Computed values

1. (001)-oriented MoNbZr4C2N2 surface [Pmma]: r2SCAN surface energy 1.32 J/m²
2. (11-23)-oriented InGd3O6 surface [R-3]: r2SCAN surface energy 1.24 J/m²
3. Al4HfCSe6 [F-43m], (210) surface: r2SCAN (remark: perhaps lowered by a distortion) surface energy 0.71 J/m²
4. Pr3Sm2Ge3 [P63/mcm], (11-22) surface: PBEsol surface energy 1.05 J/m²
5. (101)-oriented MoCd8Hg2CuTe8Se4 surface [Cm]: r2SCAN+rVV10 (remark: may be polar) surface energy 0.44 J/m²
6. (010)-oriented Cu2SiSe3 surface [Cmc21]: r2SCAN+rVV10 surface energy 0.43 J/m²
7. (112)-oriented Lu2Ca2LiNaSi2O8F4 surface [I41/acd]: r2SCAN surface energy 1.36 J/m²
8. (213)-oriented InCuI2 surface [I-42d]: r2SCAN+rVV10 surface energy 0.19 J/m²
9. (0001)-oriented MoNb3TmS8 surface [P63/mmc]: r2SCAN (remark: may be polar) surface energy 1.10 J/m²
10. (210)-oriented W2Sc2Ba3O12 surface [Pn-3m]: r2SCAN (remark: perhaps lowered by a distortion) surface energy 1.27 J/m²
11. (111)-oriented Au8Pt7Ba3 surface [Cmmm]: r2SCAN surface energy 1.17 J/m²
12. Na4Zn3S5 [Pnma], (015) surface: r2SCAN surface energy 0.48 J/m²
13. (2-1-12)-oriented WSeS surface [P31c]: r2SCAN+rVV10 (remark: may be polar) surface energy 1.19 J/m²
14. (21-1)-oriented BiSn2Co3VTaTi surface [Cm], spin-restricted: r2SCAN (remark: may be polar) surface energy 2.07 J/m²
15. (101)-oriented LaAsS surface [Pnma]: r2SCAN surface energy 0.61 J/m²
16. (112)-oriented AlTi3GeSi4 surface [I41/amd]: r2SCAN surface energy 1.73 J/m²
17. (010)-oriented Au7Cu11Si2 surface [P1]: r2SCAN surface energy 1.23 J/m²
18. (102)-oriented Cu2Se surface [P43212]: r2SCAN surface energy 0.23 J/m²
19. (100)-oriented Cr2Te4O11 surface [P21]: r2SCAN surface energy 0.74 J/m²
20. (001)-oriented CaLiB9 surface [P4/mmm]: r2SCAN surface energy 2.09 J/m²
21. (116)-oriented SnGe2Si surface [I-42d]: r2SCAN surface energy 1.01 J/m²
22. (10-11)-oriented TiCaTeO6 surface [P312]: r2SCAN (remark: may be polar) surface energy 1.04 J/m²
23. (111)-oriented IrNiSi2 surface [Pmn21], spin-restricted: r2SCAN+rVV10 surface energy 2.35 J/m²
24. (110)-oriented Ga4Ni8Fe2TiGe surface [P4/mmm]: r2SCAN surface energy 1.54 J/m²
25. (111)-oriented IrRhP surface [P4/nmm]: r2SCAN surface energy 2.08 J/m²
26. AgAuAl2O4 [P2/m], (100) surface: r2SCAN surface energy 1.04 J/m²
27. (001)-oriented In2SbSe2 surface [C2/m]: r2SCAN+rVV10 surface energy 0.49 J/m²
28. (101)-oriented Ga2Te5 surface [I4/m]: r2SCAN+rVV10 surface energy 0.43 J/m²
29. (001)-oriented ZnCdHg2S4 surface [P-4]: r2SCAN surface energy 0.18 J/m²
30. Ta3Ge [I-4], (310) surface: r2SCAN surface energy 2.48 J/m²
31. (10-10)-oriented ZrN surface [P63/mmc]: r2SCAN surface energy 2.09 J/m²
32. (0001)-oriented Zr5Hf4N10 surface [P63/mmc]: r2SCAN surface energy 0.30 J/m²